Formula, Case, Method, Remark, Smaller reactive Si-O separation at the transition state [Å], Reacting Si-O distance at the transition state (longer of two) [Å], "TS Hf–O distance (reacting, shortest of 3) [Å]", "r_TS(Hf–O), longest of 3 reacting contacts [Å]"
OH-terminated amorphous SiO2 (4.1 OH nm⁻²), "reaction O-[C3H9Si]* + Hf(NO3)4 → O-Hf(NO3)3* + [C3H9Si]NO3 at a full inhibitor layer of (dimethylamino)trimethylsilane (bound by SiMe3(NMe2) + H* → SiC3H9* + C2H7N; 2.8 per nm²), less one molecule per cell,, 1.45 nm² cell", r2SCAN+rVV10, one patch of a glass that a learned potential made; the slab has a lower form, 2.78, 2.96, 2.16, 2.27